First-principles data

Q: What does PBEsol give for In at the Cu(111)/Al-terminated wurtzite AlN(0001) coincidence interface (one solute atom per 0.72 nm², matched at 13:9 surface cells, rotated by 13.9°, AlN strained by -2.2% and -2.2%) (remark: the same calculation in r2SCAN missed its lab check; an idealized interface, with no sites tried inside the AlN; the conductor would break within itself first)?
A: The Rice-Wang embrittlement energy per solute atom, signed negative for embrittlers and positive for cohesion enhancers, solute ending up on the Cu fracture surface is -1.02 eV.

Task: estimate the r²SCAN result for V at the symmetric [1-100] tilt grain boundary with (11-21) boundary plane in hcp Ru (one solute atom per 0.84 nm²) (remark: only its sign was checked against measurements; the host has moments that may be an artifact).
Answer: change in Griffith work of interfacial separation per solute atom (Rice-Wang, negative if embrittling), solute at the energetically preferred site on either fracture surface -0.03 eV and change in work of separation per area, solute in the most favourable surface site on either side of the fracture -0.01 J/m2